gaseous BiF3, name: bismuth trifluoride by G0W0@ωB97X-D3(BJ)//ωB97X-D3(BJ) => binding energy of occupied level 1 (counted from the highest, with levels of like energy grouped) 12.9 eV
gaseous Mo(PhEt)(CO)3, name: tricarbonyl(ethylbenzene)molybdenum by G0W0@ωB97X-D3(BJ)//ωB97X-D3(BJ) (remark: not checked against measurements) => binding energy of occupied level 1 (counted from the highest, with levels of like energy grouped) 7.2 eV, binding energy of occupied level 2 (counted from the highest, with levels of like energy grouped) 10.6 eV, binding energy of occupied level 3 (counted from the highest, with levels of like energy grouped) 10.9 eV, binding energy of occupied level 4 (counted from the highest, with levels of like energy grouped) 12.6 eV, binding energy of occupied level 5 (counted from the highest, with levels of like energy grouped) 12.8 eV, binding energy of occupied level 6 (counted from the highest, with levels of like energy grouped) 12.8 eV
gaseous AsH3, name: arsine by G0W0@ωB97X-D3(BJ)//ωB97X-D3(BJ) => binding energy of occupied level 1 (counted from the highest, with levels of like energy grouped) 10.4 eV, binding energy of occupied level 2 (counted from the highest, with levels of like energy grouped) 13.1 eV
gaseous IrO2I, name: iododioxoiridium by G0W0@ωB97X-D3(BJ)//ωB97X-D3(BJ) (remark: not checked against measurements) => binding energy of occupied level 1 (counted from the highest, with levels of like energy grouped) 9.7 eV, binding energy of occupied level 2 (counted from the highest, with levels of like energy grouped) 10.5 eV, binding energy of occupied level 3 (counted from the highest, with levels of like energy grouped) 11.1 eV, binding energy of occupied level 4 (counted from the highest, with levels of like energy grouped) 11.9 eV, binding energy of occupied level 5 (counted from the highest, with levels of like energy grouped) 12.6 eV, binding energy of occupied level 6 (counted from the highest, with levels of like energy grouped) 13.0 eV
gaseous BH2(NiPr2), name: (diisopropylamino)borane by G0W0@ωB97X-D3(BJ)//ωB97X-D3(BJ) => binding energy of occupied level 1 (counted from the highest, with levels of like energy grouped) 9.4 eV, binding energy of occupied level 2 (counted from the highest, with levels of like energy grouped) 11.3 eV, binding energy of occupied level 3 (counted from the highest, with levels of like energy grouped) 11.8 eV, binding energy of occupied level 4 (counted from the highest, with levels of like energy grouped) 12.2 eV, binding energy of occupied level 5 (counted from the highest, with levels of like energy grouped) 13.0 eV, binding energy of occupied level 6 (counted from the highest, with levels of like energy grouped) 13.4 eV
gaseous SbF2Br, name: bromodifluoroantimony by G0W0@ωB97X-D3(BJ)//ωB97X-D3(BJ) => binding energy of occupied level 1 (counted from the highest, with levels of like energy grouped) 11.1 eV
gaseous TeCl(OMe), name: chloro(methoxo)tellurium by G0W0@ωB97X-D3(BJ)//ωB97X-D3(BJ) => binding energy of occupied level 1 (counted from the highest, with levels of like energy grouped) 8.4 eV
gaseous InH3(SMe2), name: (dimethyl sulfide)trihydridoindium by G0W0@ωB97X-D3(BJ)//ωB97X-D3(BJ) => binding energy of occupied level 1 (counted from the highest, with levels of like energy grouped) 9.8 eV
gaseous SiBr2, name: dibromosilylene by G0W0@ωB97X-D3(BJ)//ωB97X-D3(BJ) => binding energy of occupied level 1 (counted from the highest, with levels of like energy grouped) 9.7 eV, binding energy of occupied level 2 (counted from the highest, with levels of like energy grouped) 10.7 eV, binding energy of occupied level 3 (counted from the highest, with levels of like energy grouped) 11.1 eV, binding energy of occupied level 4 (counted from the highest, with levels of like energy grouped) 12.0 eV, binding energy of occupied level 5 (counted from the highest, with levels of like energy grouped) 12.2 eV, binding energy of occupied level 6 (counted from the highest, with levels of like energy grouped) 13.1 eV
gaseous Pt(NH2)(acac), name: (acetylacetonato)(amido)platinum by G0W0@ωB97X-D3(BJ)//ωB97X-D3(BJ) (remark: not checked against measurements) => binding energy of occupied level 1 (counted from the highest, with levels of like energy grouped) 8.1 eV, binding energy of occupied level 2 (counted from the highest, with levels of like energy grouped) 8.3 eV, binding energy of occupied level 3 (counted from the highest, with levels of like energy grouped) 8.7 eV, binding energy of occupied level 4 (counted from the highest, with levels of like energy grouped) 9.6 eV, binding energy of occupied level 5 (counted from the highest, with levels of like energy grouped) 9.7 eV, binding energy of occupied level 6 (counted from the highest, with levels of like energy grouped) 11.3 eV
gaseous SiMe(OH)2, name: dihydroxo(methyl)silicon by G0W0@ωB97X-D3(BJ)//ωB97X-D3(BJ) (remark: not checked against measurements) => binding energy of occupied level 1 (counted from the highest, with levels of like energy grouped) 7.9 eV, binding energy of occupied level 2 (counted from the highest, with levels of like energy grouped) 11.7 eV, binding energy of occupied level 3 (counted from the highest, with levels of like energy grouped) 12.1 eV, binding energy of occupied level 4 (counted from the highest, with levels of like energy grouped) 12.4 eV, binding energy of occupied level 5 (counted from the highest, with levels of like energy grouped) 12.7 eV, binding energy of occupied level 6 (counted from the highest, with levels of like energy grouped) 12.7 eV
gaseous Mg(NMe2)(OH), name: (dimethylamido)(hydroxo)magnesium by G0W0@ωB97X-D3(BJ)//ωB97X-D3(BJ) => binding energy of occupied level 1 (counted from the highest, with levels of like energy grouped) 7.8 eV
gaseous ZrF4(SMe2), name: (dimethyl sulfide)tetrafluorozirconium by G0W0@ωB97X-D3(BJ)//ωB97X-D3(BJ) (remark: not checked against measurements) => binding energy of occupied level 1 (counted from the highest, with levels of like energy grouped) 10.5 eV, binding energy of occupied level 2 (counted from the highest, with levels of like energy grouped) 12.5 eV, binding energy of occupied level 3 (counted from the highest, with levels of like energy grouped) 13.9 eV, binding energy of occupied level 4 (counted from the highest, with levels of like energy grouped) 14.1 eV, binding energy of occupied level 5 (counted from the highest, with levels of like energy grouped) 14.3 eV, binding energy of occupied level 6 (counted from the highest, with levels of like energy grouped) 14.5 eV
gaseous WMe, name: methyltungsten by G0W0@ωB97X-D3(BJ)//ωB97X-D3(BJ) (remark: not checked against measurements) => binding energy of occupied level 1 (counted from the highest, with levels of like energy grouped) 7.5 eV, binding energy of occupied level 2 (counted from the highest, with levels of like energy grouped) 7.8 eV, binding energy of occupied level 3 (counted from the highest, with levels of like energy grouped) 8.2 eV, binding energy of occupied level 4 (counted from the highest, with levels of like energy grouped) 9.8 eV, binding energy of occupied level 5 (counted from the highest, with levels of like energy grouped) 10.4 eV, binding energy of occupied level 6 (counted from the highest, with levels of like energy grouped) 13.5 eV
gaseous InMe(SiMe3), name: methyl(trimethylsilyl)indium by G0W0@ωB97X-D3(BJ)//ωB97X-D3(BJ) (remark: not checked against measurements) => binding energy of occupied level 1 (counted from the highest, with levels of like energy grouped) 6.4 eV, binding energy of occupied level 2 (counted from the highest, with levels of like energy grouped) 8.2 eV, binding energy of occupied level 3 (counted from the highest, with levels of like energy grouped) 8.7 eV, binding energy of occupied level 4 (counted from the highest, with levels of like energy grouped) 10.9 eV, binding energy of occupied level 5 (counted from the highest, with levels of like energy grouped) 11.6 eV, binding energy of occupied level 6 (counted from the highest, with levels of like energy grouped) 12.2 eV
gaseous AlMe3(NMe3), name: trimethyl(trimethylamine)aluminium by G0W0@ωB97X-D3(BJ)//ωB97X-D3(BJ) => binding energy of occupied level 1 (counted from the highest, with levels of like energy grouped) 9.2 eV
gaseous AuCl(PMe3), name: chloro(trimethylphosphine)gold by G0W0@ωB97X-D3(BJ)//ωB97X-D3(BJ) (remark: not checked against measurements) => binding energy of occupied level 1 (counted from the highest, with levels of like energy grouped) 9.2 eV, binding energy of occupied level 2 (counted from the highest, with levels of like energy grouped) 9.6 eV, binding energy of occupied level 3 (counted from the highest, with levels of like energy grouped) 10.3 eV, binding energy of occupied level 4 (counted from the highest, with levels of like energy grouped) 10.8 eV, binding energy of occupied level 5 (counted from the highest, with levels of like energy grouped) 11.6 eV, binding energy of occupied level 6 (counted from the highest, with levels of like energy grouped) 13.2 eV
gaseous Sn(GeH3)Cl3, name: trichloro(germyl)tin by G0W0@ωB97X-D3(BJ)//ωB97X-D3(BJ) => binding energy of occupied level 1 (counted from the highest, with levels of like energy grouped) 10.8 eV
gaseous ScI, name: scandium monoiodide by G0W0@ωB97X-D3(BJ)//ωB97X-D3(BJ) (remark: not checked against measurements; a ground state's spin is unsure) => binding energy of occupied level 1 (counted from the highest, with levels of like energy grouped) 6.6 eV, binding energy of occupied level 2 (counted from the highest, with levels of like energy grouped) 7.0 eV, binding energy of occupied level 3 (counted from the highest, with levels of like energy grouped) 9.3 eV, binding energy of occupied level 4 (counted from the highest, with levels of like energy grouped) 10.2 eV, binding energy of occupied level 5 (counted from the highest, with levels of like energy grouped) 19.8 eV, binding energy of occupied level 6 (counted from the highest, with levels of like energy grouped) 37.5 eV
gaseous TiBr4, name: titanium tetrabromide by G0W0@ωB97X-D3(BJ)//ωB97X-D3(BJ) (remark: not checked against measurements) => binding energy of occupied level 1 (counted from the highest, with levels of like energy grouped) 10.8 eV, binding energy of occupied level 2 (counted from the highest, with levels of like energy grouped) 11.9 eV, binding energy of occupied level 3 (counted from the highest, with levels of like energy grouped) 12.1 eV, binding energy of occupied level 4 (counted from the highest, with levels of like energy grouped) 12.4 eV, binding energy of occupied level 5 (counted from the highest, with levels of like energy grouped) 13.2 eV, binding energy of occupied level 6 (counted from the highest, with levels of like energy grouped) 24.2 eV
gaseous CrOBr2, name: dibromooxochromium by G0W0@ωB97X-D3(BJ)//ωB97X-D3(BJ) (remark: not checked against measurements) => binding energy of occupied level 1 (counted from the highest, with levels of like energy grouped) 10.4 eV, binding energy of occupied level 2 (counted from the highest, with levels of like energy grouped) 10.9 eV, binding energy of occupied level 3 (counted from the highest, with levels of like energy grouped) 11.2 eV, binding energy of occupied level 4 (counted from the highest, with levels of like energy grouped) 11.3 eV, binding energy of occupied level 5 (counted from the highest, with levels of like energy grouped) 11.5 eV, binding energy of occupied level 6 (counted from the highest, with levels of like energy grouped) 11.8 eV
gaseous ZnMe2(PH3), name: dimethyl(phosphine)zinc by G0W0@ωB97X-D3(BJ)//ωB97X-D3(BJ) => binding energy of occupied level 1 (counted from the highest, with levels of like energy grouped) 9.1 eV
gaseous H2S2, name: disulfane by G0W0@ωB97X-D3(BJ)//ωB97X-D3(BJ) => binding energy of occupied level 1 (counted from the highest, with levels of like energy grouped) 10.1 eV, binding energy of occupied level 2 (counted from the highest, with levels of like energy grouped) 12.7 eV, binding energy of occupied level 3 (counted from the highest, with levels of like energy grouped) 14.3 eV, binding energy of occupied level 4 (counted from the highest, with levels of like energy grouped) 15.6 eV
gaseous SnOF2, name: difluorooxotin by G0W0@ωB97X-D3(BJ)//ωB97X-D3(BJ) => binding energy of occupied level 1 (counted from the highest, with levels of like energy grouped) 11.5 eV